r2SCAN gives Ta2GaC MAX phase (P63/mmc) an average volume per atom of 14.2 Å³ per atom.